Calculations on the point defect Hf_Ti (13-fold site) in Ti₄Rh₃Co intermetallic (space group P4/mmm) (1 in 16) with r2SCAN+rVV10 (remark: doubtful) yield a net spin moment of the cell of 4.222 μB.
Calculations on a (101) slab of Ca₂LaZn₃ intermetallic (space group P4/mmm) (10.3 Å film) with HSE06 yield a work function of 3.00 eV.
Calculations on the (001) surface of Ir2RhAl8 (space group Immm) (17.1 Å film) with r2SCAN yield a surface energy of 1.82 J/m2.
With DD-PBE0, we obtain for BaYTe2H (space group P4/mmm) a theoretical band gap of 1.50 eV.
With AM05, we obtain for the point defect Rh_Ti in MgAgAs-type TiPtGe (1 in 8) (remark: doubtful: the moment doesn't fit the electron count, so bands are partly filled on this k-mesh) a theoretical gap between filled and empty levels of 0.000 eV.
With SOGGA, we obtain for the point defect O_As in NiAs-type AlAs (space group P6₃/mmc) (1 in 18) (remark: doubtful: it includes the strain energy of another functional's geometry) a substitution energy of -2.54 eV.
With r2SCAN, we obtain for the point defect Hᵢ× in La₈SiGe₅ (space group I-4) (28-atom cell, from the pure elements) a formation energy of -0.12 eV.
Calculations on Rb₂Al₂SeS₃ (space group P1) with HSE06 yield a mean distance from Se to its 2 nearest neighbours of 2.391 Å.
Calculations on a (110) film of YAuAgIn (about 10 Å thick) with r2SCAN yield a density of states within about 0.2 eV of the Fermi level of 0.508 states/eV per atom.
Calculations on a neutral Mo vacancy in Nb2MoCN2 (space group P3m1) (24-atom cell) with HSE06 yield a density of states within about 0.4 eV of the Fermi level of 0.286 states/eV per atom.
With HSE12s, we obtain for the Sc₂Cr₂CSi₂(100) surface (space group C2/m) (4.2 Å film) (remark: doubtful: it includes the strain energy of another functional's geometry) a surface energy of 1.17 J/m2.
With PBEsol, we obtain for the point defect Ca_Y in Y₂Mo₂O₇ pyrochlore (1 in 8) a density of states within about 0.4 eV of the Fermi level of 0.320 states/eV per atom, a spin polarisation near the Fermi level of 79.12 %, a net spin moment of the cell of 15 μB and a largest spin moment on one atom of 1.205 μB.